Calculated properties

Within PBEsol, CsInSe2 (I-4m2) is found to have an E_form of -0.88 eV per atom.
Au3In (Pmmn) (-3% uniaxial strain along [001], other dimensions held) was studied in PBEsol, where its D(E) averaged from about 0.2 eV below to about 0.2 eV above EF equals 0.317 states/eV per atom and its tension-positive uniaxial stress equals -5.761 GPa.